Simulation summary

Co4ZnGe3 (space group R3) by GGA-PBEsol -> E_form -0.21 eV per atom
Zn₂Cd₂HgSe₅ (space group #156) by HSE06 -> theoretical energy gap 0.93 eV
InAlPAs (space group P3m1) by TPSS -> E_form -0.34 eV per atom
TiWZn6 (space group P4/mmm), +1% biaxial strain in the (001) plane by LDA -> ε_⊥ (normal to the (001) plane) -0.993 %